Computed values

single Co adatom on the Al(111) surface whose outermost layer is one-quarter Ag by transition-state theory on PBEsol with r2SCAN+rVV10's prefactor (remark: not checked against measurements; the adatom is metastable, as it's lower once it enters or rearranges the surface; functionals disagree on its spin; the added element's arrangement is assumed; the prefactor is assumed, and may be tenfold off) => Γex per path for adatom exchange with a surface atom at 25 °C 1.3e+06 s⁻¹, Γex per path for adatom exchange with a surface atom at 100 °C 2.5e+07 s⁻¹, Γex per path for adatom exchange with a surface atom at 250 °C 7.4e+08 s⁻¹, Γex per path for adatom exchange with a surface atom at 400 °C 4.9e+09 s⁻¹